At the HSE06 level, TiV2CN2 (space group P-3m1) shows an average volume per atom of 8.8 Å^3/atom.
At the HISS level, Ga3Al2NSb4 (space group R3m) shows an average volume per atom of 25.2 Å^3/atom.
At the GFN1-xTB (tight binding) level, ordered AlAs0.8Sb0.2 (space group I-4) (+1.6% uniaxial strain along [001]) shows an average volume per atom of 22.4 Å^3/atom.
At the PET-MAD-S 1.6 (machine-learned potential) level, SrMg2Zn2 (space group I4/mmm) shows an average volume per atom of 23.9 Å^3/atom.
At the r2SCAN level, CuTaO3 (space group C2/m) shows an average volume per atom of 13.7 Å^3/atom.
According to r2SCAN, Ca2Cu3Sn (space group R-3m) has an average volume per atom of 19.2 Å^3/atom.
At the PET-OMat-S+D3(BJ) (machine-learned potential) level, Ga2TeS (space group P63mc) shows an average volume per atom of 25.6 Å^3/atom.
At the PBEsol level, TaRh2Al3 (space group P4/mmm) shows an average volume per atom of 14.2 Å^3/atom.
At the GFN1-xTB (tight binding) level, ordered In0.25Al0.75P0.75As0.25 (space group Pmm2) (at 3 GPa) shows an average volume per atom of 21.7 Å^3/atom.
According to PET-OMAD-S (machine-learned potential), Ga2AlPTe3 (space group Cm) has an average volume per atom of 27.1 Å^3/atom.
At the OFR2 level, HfZrCo2Zn (space group Imm2) (+0.75% uniaxial strain along [010]) shows an average volume per atom of 15.2 Å^3/atom.
According to PET-MAD-S 1.6 (machine-learned potential), Cu2GeS3 (copper germanium sulphide) (space group Imm2) has an average volume per atom of 18.3 Å^3/atom.
At the PET-OMat-S (machine-learned potential) level, MgSrAu2Zn2 (space group P-3m1) shows an average volume per atom of 21.5 Å^3/atom.
At the r2SCAN+D3(BJ)-ATM+SOC level, AgHg2GaTe4 (space group I-42m) (+1.2% biaxial strain in the (001) plane) shows an average volume per atom of 32.6 Å^3/atom.
According to r2SCAN+SOC, MoNi5 (space group Cmmm) (at 2 GPa) has an average volume per atom of 11.1 Å^3/atom.
According to TM, Ta8Pd (space group I4/mmm) (at 3 GPa) has an average volume per atom of 17.3 Å^3/atom.
According to MACE-MPA-0 (machine-learned potential), TiNbAl (space group P63/mmc) has an average volume per atom of 16.8 Å^3/atom.
According to PET-MAD-S 1.6 (machine-learned potential), TaRu5Si4 (space group P4/mmm) has an average volume per atom of 13.0 Å^3/atom.
At the PBEsol level, Ba2Ag2SeTeF2 (space group P4mm) (-1.5% biaxial strain in the (100) plane) shows an average volume per atom of 22.3 Å^3/atom.
At the PET-OMat-S (machine-learned potential) level, Mg2In3 (space group R-3m) shows an average volume per atom of 24.6 Å^3/atom.
According to r2SCAN, Mg2ZnCu2O5 (space group Imm2) has an average volume per atom of 11.6 Å^3/atom.
According to SevenNet-l3i5 (machine-learned potential), CsRbHOBr (space group Cm) has an average volume per atom of 31.2 Å^3/atom.
According to SCAN+rVV10, PtSiS3 (space group C2/m) has an average volume per atom of 20.9 Å^3/atom.
According to r2SCAN, CdSnAsSb (space group I212121) has an average volume per atom of 31.6 Å^3/atom.